At the r2SCAN + spin-orbit coupling level, holes in Li2O2 (space group Pnma) shows a Seebeck coefficient at 300 K (doping 1e+18 per cm³) of 659 μV/K, a Seebeck coefficient at 300 K (doping 1e+19 per cm³) of 462 μV/K, a Seebeck coefficient at 300 K (doping 1e+20 per cm³) of 271 μV/K and a Seebeck coefficient at 300 K (doping 1e+21 per cm³) of 111 μV/K.
At the HSE06 + spin-orbit coupling level, electrons in wolframite-type GaO4Ta shows a Seebeck coefficient at 300 K (doping 1e+18 per cm³) of -549 μV/K, a Seebeck coefficient at 300 K (doping 1e+19 per cm³) of -352 μV/K, a Seebeck coefficient at 300 K (doping 1e+20 per cm³) of -170 μV/K and a Seebeck coefficient at 300 K (doping 1e+21 per cm³) of -78 μV/K.
According to HSE06 + spin-orbit coupling, electrons in rhombohedral PtSe2 (platinum selenide) (space group R-3m) has a Seebeck coefficient at 300 K (doping 1e+18 per cm³) of -550 μV/K, a Seebeck coefficient at 300 K (doping 1e+19 per cm³) of -355 μV/K, a Seebeck coefficient at 300 K (doping 1e+20 per cm³) of -179 μV/K and a Seebeck coefficient at 300 K (doping 1e+21 per cm³) of -62 μV/K.
According to r2SCAN + spin-orbit coupling, holes in rhombohedral YI3 (yttrium iodide) (space group R-3) has a Seebeck coefficient at 300 K (doping 1e+18 per cm³) of 504 μV/K, a Seebeck coefficient at 300 K (doping 1e+19 per cm³) of 311 μV/K, a Seebeck coefficient at 300 K (doping 1e+20 per cm³) of 152 μV/K and a Seebeck coefficient at 300 K (doping 1e+21 per cm³) of 52 μV/K.